formula  case  method  remark  net Sc loading per cycle at T = 300 °C [atoms/nm²]
thermal ALD of ScSi on Sc/Si-terminated ScSi(010) (axes c < a < b) from Sc(acac)3, then SiH3Cl  doses: 10 Pa for 2 s then 100 Pa for 10 s, with 5 s purges, acac: acetylacetonate  a mean-field microkinetic model on RPBE//rev-vdW-DF2 (worse than guessing on published processes)  this model missed its lab check; the model has no silicide that is richer in Si; the precursor already loosens a ligand as it lands; the model has no sink for the precursor's carbon, so any that stays limits growth; no growth of ScSi, with solid C favoured; that may be false, as this functional puts deposition too far uphill  0.00